| compound | symmetry | case | method | remark | result |
|---|---|---|---|---|---|
| HfO$_2$ | No. 29 | complex of Ti on the Hf site and a H interstitial, charge 0, spin 1/2, about C1 symmetry, nucleus: Hf with 7 O at 2.04 to 2.23 Å, 3.32 Å from the atom with the most spin | r²SCAN on HSE06 geometries | hardly checked against measurements for such a metal; the electron may be partly the host's own; the isotropic part lacks core polarization | isotropic component of the ¹⁷⁷Hf hyperfine tensor 7.38 MHz; dipolar ¹⁷⁷Hf hyperfine coupling constant T (A∥ = a$_{iso}$ + 2T) -0.19 MHz |
| 2H-MoTe$_2$ (P63/mmc) doped on the Te site to S/(S + Te) = 6.25% (1.6×10²¹ cm⁻³) | - | bulk layered crystal, periodic array of neutral dopants, at the undoped r2SCAN+rVV10 lattice, no spin-orbit coupling | r²SCAN on r²SCAN+rVV10 geometries | not checked against measurements | height of the K conduction valley above the conduction band minimum, undoped host 0.139 eV; depth of the valence valley at K below the valence band edge in the undoped host 0.071 eV; Δ(E$_{VBM}$ − E_K) of the valence valley at K on doping 0.099 eV |
| the reaction W(CO)6(g) → W(s) + 6 CO(g) | - | - | CCSD(T) with measured sublimation enthalpies | - | 298 K reaction enthalpy 2.73 eV |
| polar orthorhombic (Pca21) HfO2 with Al on 6.25% of the cation sites and Nb on 6.25% of the cation sites | - | (001) film at 0% biaxial strain, one quasi-random Hf28Al2Nb2O64 cell, lowest unconstrained path found for polarization reversal in 32 formula units | r²SCAN+rVV10 | not checked against measurements | switching barrier E$_b$ 42.4 meV per formula unit |
| V_O in a-Ga-Zn-O (Ga:Zn = 5:1) | - | - | HISS | a learned potential made the glass; not checked against measurements | inter-site standard deviation of the lowest single-step vacancy migration energy, charge +2 0.44 eV |
| the gas-phase insertion MoHCp(CO)3 + SiCl2 → Mo(SiHCl2)Cp(CO)3 | - | - | transition-state theory with Eckart tunneling on r²SCAN-D4//ωB97X-D3(BJ) | the same calculation in ωB97M-V missed its lab check on rates; may be far slower at low pressure | log₁₀ of the rate coefficient in cm³ molecule⁻¹ s⁻¹ at 100 °C in the high-pressure limit -18.7; log₁₀ of the rate coefficient in cm³ molecule⁻¹ s⁻¹ at 200 °C in the high-pressure limit -18.1; log₁₀ of the rate coefficient in cm³ molecule⁻¹ s⁻¹ at 300 °C in the high-pressure limit -17.7; log₁₀ of the rate coefficient in cm³ molecule⁻¹ s⁻¹ at 400 °C in the high-pressure limit -17.4 |
| Si$_{40}$O$_{40}$N$_{18}$C$_{10}$H$_{14}$ model of amorphous SiOCN with 11 at.% hydrogen | - | reaction Si-O + HCl → Si-Cl + H-O of one molecule with one Si-O bond, at one 1.66 Å bond picked as typical, with the attacked Si bonded to 2 O, 1 N and 1 C, and the leaving O to 2 Si at an angle of 120° to the bond | r²SCAN on r²SCAN+rVV10 geometries | the same calculation in r2SCAN+rVV10 missed its lab check on reaction energies; the glass is a bond-switching model | overall reaction energy from the free gas molecule and guest-free glass to the product (negative if downhill) 2.33 eV |
| interstitial O atom in the vicinity of the a-Al$_2$O$_3$/a-InGa$_3$Zn$_2$O$_8$ interface | - | 5.8 Å into the amorphous InGa3Zn2O8 from interface 1, bonded to 1 O at charge +2, bonded to 1 Ga + 2 In + 1 Zn at charge -2 | DFT-HSE06 | one site in one model; this method missed its lab check | A$_{iso}$(17O) of the atom with the highest spin population, q = +1 -50.3 MHz |
| reaction RhCp(CO)2* → Rh(CO)2* + (Cp)* on Rh(100) | - | - | harmonic transition-state theory on optB88-vdW//rev-vdW-DF2 | the same calculation in rev-vdW-DF2 missed its lab check on barriers | log₁₀(k_−1/s⁻¹), reverse step, per site with θ = 1 for each reacting adsorbate, T = 300 °C 3.4; reactive sticking coefficient at 300 °C (log10) 0.0 |
| Si-H cleavage reaction between F⁻(aq) and the SiH(GeH$_3$)(OH)-H cluster model of SiGe | - | 3 further explicit waters, etchant at 1 mol/L, associative path | B3LYP-D4/C-PCM | this method missed its lab check; rough, as its top isn't a saddle | ΔG at 25 °C from the lower to the upper of the two points defining the ωB97M-V barrier 104.9 kJ/mol |
| wurtzite GaN | No. 186 | W on the Ga site, charge +1, spin 1, about C3v symmetry, nucleus: N with 3 Ga at 1.98 Å and 1 W at 2.03 Å, 2.03 Å from the atom with the most spin | DD-PBE0 on HSE06 geometries | - | ¹⁴N isotropic hyperfine coupling constant -2.76 MHz; ¹⁴N anisotropic hyperfine constant b (A∥ = a + 2b) -1.05 MHz; ¹⁴N nuclear quadrupole coupling constant -0.24 MHz; ∫(ρ↑ − ρ↓) dV over the atom's Voronoi cell 0.089 electrons |
| gas-phase ligand-exchange reaction AlH(CH$_3$)$_2$ + BBr$_3$ → AlH(CH$_3$)Br + BBr$_2$CH$_3$ | - | - | PW6B95-D3(BJ)//ωB97X-D3(BJ) | not checked against measurements | activation enthalpy ΔH‡ at 298 K for the singlet pathway from isolated reactants -0.8 kJ/mol |
| amorphous In-Ga-O with In:Ga = 2:1 | - | O atom (bonded to 2 In and 1 Ga at 1.87 to 2.10 Å) (the lower in coupling of 2 such), defect-free, quenched sample 6 | HSE06 on r²SCAN geometries | such values missed their lab check; a learned potential made the glass | ¹⁷O quadrupolar coupling constant C_Q 4.72 MHz |
| RhAl (CsCl prototype), Σ3 (112)[1$\bar{1}$0] symmetric tilt grain boundary, Ta on Al site | - | one solute atom per 0.87 nm² | DFT-PBEsol | not checked against measurements | minimum segregation energy over all sites, relative to a substitutional site in bulk RhAl (negative if bound) -0.67 eV |
| clean anatase TiO$_2$(101) | - | surface Ti atom (bonded to 5 O, and to N of the adsorbate; 0.7 Å below the adsorbate-free surface's top heavy atom) beside intact adsorbed benzotriazole, coverage 0.86 per nm² | HSE06 ΔSCF on r²SCAN+rVV10 geometries | its lab check passed, but had no case like this; its calibration, in a metal, may not carry over; less sure, as electrons probably drifted into a level that the hole pulls down; less sure for a transition metal in a compound | E$_B$(Ti 2p3/2) (adsorbate-free surface E$_{vac}$ = 0, calibrated to one experimental line) 463.67 eV |
| reaction Al(CH3CH(CH2)CH3)2(CH3)* → Al(CH3CH(CH2)CH3)2* + CH3* on Al-terminated D023-ZrAl3(110) | - | - | harmonic transition-state theory on RPBE//rev-vdW-DF2 | - | lg(k$_{fwd}$/s⁻¹) at 200 °C 13.0; lg(k$_{fwd}$/s⁻¹) at 300 °C 13.0; lg(k$_{fwd}$/s⁻¹) at 400 °C 12.9; log₁₀(k_−1/s⁻¹), reverse step, per site with θ = 1 for each reacting adsorbate, T = 300 °C 9.6; reactive sticking coefficient at 300 °C (log10) -7.4 |
| amorphous Ga2O3 | - | O atom (bonded to 3 Ga; 3.76 Å from the defect) at an O vacancy (charge 0; the missing O was bonded to 2 Ga; nearest metals Ga at 1.4 Å, Ga at 1.6 Å, Ga at 2.7 Å, Ga at 3.6 Å and Ga at 3.6 Å) | DFT-r2SCAN | not checked against measurements; a learned potential made the glass; with the core hole its sign may differ | initial-state contribution to the O 1s binding energy shift from the average over O atoms in the defect-free film -0.18 eV; O 1s BE shift (initial state only, same atom, defective minus pristine) -0.01 eV |
| CH$_3$CH(CH$_3$)NCCH$_3$* → CH$_3$C(CH$_3$)NCCH$_3$* + H* on the Al-terminated NiAl(100) surface | - | - | harmonic transition-state theory on optB88-vdW//rev-vdW-DF2 | the same calculation in rev-vdW-DF2 missed its lab check on barriers | lg(k$_{fwd}$/s⁻¹) at 200 °C 4.2; lg(k$_{fwd}$/s⁻¹) at 300 °C 5.7; lg(k$_{fwd}$/s⁻¹) at 400 °C 6.7; log₁₀(k_−1/s⁻¹), reverse step, per site with θ = 1 for each reacting adsorbate, T = 300 °C 7.3 |
| β-Si$_3$N$_4$(0001) surface terminated with 6.0 NH$_2$ and 6.0 NH per nm² | - | band of the twist of NH2 bonded to Hf and Si (mixed with the rock of NH2 bonded to Hf and Si; the lower in wavenumber of 2 such; one mode per cell) at the reacting site before the step N-H* + N-Hf(NH2)3* → (N)2Hf(NH2)2* + NH3 (earlier: HfCl4 binds at N-H and loses Cl as HCl, then NH3 replaces the grafted group's Cl with NH2, releasing HCl (three times)), 1.5 nm² cell | DFT-PBEsol | not checked against measurements; rough, from few k-points | IR band intensity per simulation cell (sum over both field directions parallel to the surface) 160 km/mol |
| IrO2 | P42/mnm | Zn migration by the vacancy mechanism, on Ir's site, paired with a vacancy of Ir | DFT-r2SCAN | not checked against measurements; a structure wasn't relaxed in its final electronic state; activation energies built on it missed their lab check | migration energy along [1$\bar{1}$0] 4.24 eV; upper-bound migration barrier for diffusion in the (110) plane 4.83 eV; upper bound on the migration barrier for three-dimensional diffusion 5.09 eV; energy of the highest solute–vacancy exchange transition state above the lowest-energy solute–vacancy pair 2.20 eV |
| alpha-cristobalite SiO$_2$ (101) surface carrying 4.9 × 10¹⁴ single silanols/cm² | - | band of the bend of OH bonded to Hf (mixed with the torsion of OH bonded to Hf; one mode per cell) at the reacting site after the step O-HfBr3* + H2O → O-HfBr2(OH)* + HBr (earlier: HfBr4 binds at O-H and loses Br as HBr), 1.6 nm² cell | rev-vdW-DF2 | not checked against measurements; the product may have lower forms; less sure, as it couples to atoms that were held | out-of-plane IR intensity per cell 55 km/mol |
| a single Rh adatom at a close-packed step of Ag(100) | - | - | RPBE | the same calculation in r2SCAN+rVV10 missed its lab check on barriers; the adatom is metastable, as it's lower once it enters or rearranges the surface | energy barrier for adatom hops across the upper terrace 0.900 eV; energy barrier for hops parallel to the step, at its lower edge 0.505 eV; step-descent barrier by hopping, from the upper step edge 1.082 eV; E$_{ES}$ (hopping), descent saddle relative to terrace saddle 0.185 eV; energy barrier for an adatom at the upper step edge to descend by exchange with a step-edge atom 0.276 eV; additional step-edge barrier for exchange descent, taken as descent saddle energy minus terrace saddle energy -0.621 eV |
| TiC | No. 225 | vacancy-assisted Sb migration, on Ti's site, paired with a vacancy of Ti, rich limits set by the pure elements or spontaneous vacancies, ignoring other compounds | optB86b-vdW on r²SCAN geometries | the same calculation in r2SCAN missed its lab check; a lower path may be missing; diffusion in real samples may be far faster | activation energy for diffusion including vacancy formation in the titanium-rich limit 8.62 eV; activation energy for diffusion including vacancy formation in the carbon-rich limit 7.76 eV |
| Cu(100) (clean surface) | - | ordered monolayer of the thiol C11H25NS (R-SH → RS* + ½ H2, R = 11-aminoundecyl), 5.26 molecules per nm², 2 per cell | BEEF-vdW on rev-vdW-DF2 geometries | not checked against measurements; without the metal adatoms that real thiolates bind | reaction energy per molecule relative to the uncoated surface and gas-phase molecules (negative = favorable) -1.68 eV |